First-principles data

Crystal, Symmetry, Case, Functional, Remark, Substitutional energy [eV]
orthorhombic Pt₃Si, -, "Zn replacing Pt (site 2 of 2), site fraction 1/24", HSE, doubtful: it includes the strain energy of another functional's geometry, 0.4
Co₄NiCu, P6̄, "Mn replacing Cu, site fraction 1/6", r²SCAN, doubtful: it includes the strain energy of another functional's geometry, -0.5
LaPd₇, Fm3̄m, "Ce replacing La, site fraction 1/4", GGA-PBEsol, -, -0.7
Sr2OTe, Cmcm, "Sb substituting for Te, 1 in 8", rev-vdW-DF2, doubtful: it includes the strain energy of another functional's geometry, 2.1
LiNbO₂, R3m, "Ta replacing Nb, site fraction 1/13", LDA, doubtful: it includes the strain energy of another functional's geometry, 0.1
Ta2PdSe6, C2/m, "Nb substituting for Ta, 1 in 6", SevenNet-0 (machine-learned potential), doubtful: it includes the strain energy of another functional's geometry, 0.0
Hf3Fe2In3, P31m, "Ga substituting for In, 1 in 9", GGA-PBEsol, -, -0.4
Ti₂WCuAl₈, Amm2, "Si replacing Al (next to 6 Al, 2 Cu, 2 Ti and 2 W), site fraction 1/24", r²SCAN, -, 0.3
SnGe11, P1, "As substituting for Ge (site 9 of 11), 1 in 33", r²SCAN, -, 0.6
ScZrS, P4/nmm, "Sb substituting for Sc, 1 in 8", GGA-PBEsol, -, 1.8
BeGePAs, Cc, "C substituting for P, 1 in 8", r2SCAN+D3(BJ), -, 2.5
V₂PtSi₂, P4/mbm, "Hf replacing vanadium, site fraction 1/12", PET-OMat-S (machine-learned potential), -, -0.7